First-principles data

With RPBE//rev-vdW-DF2, we obtain for Ru(acac)3 adsorbed on Si-precovered Ru(10-15) (5.9 Si/nm²) (1.69 nm² cell, acac: acetylacetonate) (remark: the same calculation in rev-vdW-DF2 missed its lab check on clean surfaces; the clean surface was searched harder than the layer; it binds differently on the clean surface) a change in adsorbate binding energy from the clean surface (positive = weakened, negative = strengthened) of 3.10 eV.